Simulation summary

Pbcn ZrO2 (101) slab in vacuum (8 cation layers), indexing cell 5.0 Å × 5.6 Å × 5.2 Å, H2O uptake of 2 per 41 Å² per side | LDA on r2SCAN+rVV10 geometries (remark: the same calculation in r2SCAN+rVV10 missed its lab check; the Pbcn crystal isn't quite a minimum; it may have no barrier to the lower form; only metastable) | surface energy γ (mean of both faces, relative to the crystal and free H2O at 0 K) 0.07 J/m2
unsupported c-HfO2(111) film (P-43m, 5 cation layers), at -4.5% biaxial strain, bare, held to its symmetry | r2SCAN on r2SCAN+rVV10 geometries (remark: not checked against measurements; keeps its phase only while its symmetry is held) | surface energy γ (mean of both faces, relative to the equally strained crystal) 0.81 J/m2 | ΔE vs. unstrained bulk m-phase (P21/c) 491.1 meV per cation | E_vac at the face with positive polarisation charge referenced to E_vac at the face with negative polarisation charge 0.37 eV
free-standing Hf0.5Zr0.5O2 slab (parent phase: monoclinic P21/c, orientation: (-111), cation layers: 5), Hf and Zr alternating from plane to plane, clean and uncapped | LDA on r2SCAN+rVV10 geometries (remark: not checked against measurements) | surface energy γ (mean of both faces) 1.34 J/m2 | energy difference E − Em (m: bulk monoclinic P21/c phase) 368.2 meV per cation | absolute value of the vacuum-level discontinuity across the film 0.00 eV
freestanding (110)-oriented rutile TiO2 (P42/mnm) film 8 cation layers thick, uncovered surfaces | PBEsol on r2SCAN+rVV10 geometries (remark: not checked against measurements) | surface energy γ (mean of both faces) 0.56 J/m2 | absolute value of the vacuum-level discontinuity across the film 0.00 eV
free-standing (0001) film of 5 cation layers cut from layered hexagonal (P63/mmc) GaN, indexing cell: 3.3 × 3.3 × 4.7 Å, adsorbates: none | r2SCAN on r2SCAN+rVV10 geometries (remark: not checked against measurements) | surface energy γ (mean of both faces) 0.41 J/m2 | excess energy over wurtzite bulk (P63mc) 595.2 meV per cation | energy of the crystal that it was cut from relative to the bulk wurtzite (P63mc) phase 498.2 meV per cation | absolute value of the vacuum-level discontinuity across the film 0.02 eV
freestanding (100)-oriented rutile SnO2 (P42/mnm) film 5 cation layers thick, uncovered surfaces | r2SCAN+rVV10 (remark: not checked against measurements) | surface energy γ (mean of both faces) 1.68 J/m2 | formation energy from the bulk rutile polymorph (P42/mnm) 637.8 meV per cation | absolute value of the vacuum-level discontinuity across the film 0.00 eV
RuAl(5 0 1) surface (space group Pm-3m), unreconstructed, vicinal to Al-ended (100), lowest-energy edge termination in PBEsol at midway chemical potentials, whose least coordinated atom is Al with 6 neighbours, with 0.5 more Al atoms per period than the crystal and its terraces would have | RPBE on rescaled PBEsol geometries (remark: not checked against measurements) | surface energy γ (chemical potentials midway between the pure elements' limits) 1.42 J/m2
Ir(3 5 4) surface (space group Fm-3m), miscut from (111), without reconstruction | GGA-PBEsol (remark: not checked against measurements) | surface energy γ 3.05 J/m2